When HfAuGeSi (#129) (on the lattice of HfCuGeSi) is calculated with HSE06, the calculated bandgap is 0.00 eV.

We ran LDA on W4Ir2PtAg (Pmm2) and found that its calculated bandgap is 0.00 eV.

When rock-salt TaC (Fm-3m) is calculated with HSE12, the calculated bandgap is 0.00 eV.

We ran HSE06 on MnGeF6 (P-1) and found that its calculated bandgap is 5.17 eV.